DFT results

Q: What does r²SCAN give for Hf6NiSb2 (P-62m, no. 189)?
A: The CIE L* is 76, the CIELAB a* (+ red, − green) is 0.00, the CIE 1976 b* coordinate is 3 and the chroma (C*ab) is 3.

Task: estimate the r²SCAN result for Sr3Pt8Ge (R3m, no. 160).
Answer: CIE L* 78, CIELAB a* (+ red, − green) 0.00, CIE 1976 b* coordinate 1 and chroma (C*ab) 1

Q: What does r²SCAN give for Sc4MgPdZn2 (R-3m)?
A: The CIE L* is 77, the CIELAB a* (+ red, − green) is -3, the CIE 1976 b* coordinate is 4 and the chroma (C*ab) is 5.

Q: What does r²SCAN give for Zr2AlSi (P2_1/m, no. 11)?
A: The CIE L* is 74, the CIELAB a* (+ red, − green) is 0.00, the CIE 1976 b* coordinate is 1 and the chroma (C*ab) is 1.